Calculated properties

* missing O atom near the interface of amorphous La₂O₃ with amorphous HfO₂, 0.5 Å into the a-HfO₂ from interface 1: TASK (remark: one site in one model; the glass itself may hold the carrier; the same calculation in HSE06 missed its lab check) thermodynamic transition level ε(-1/-2) relative to the valence band maximum of amorphous La₂O₃ 3.96 eV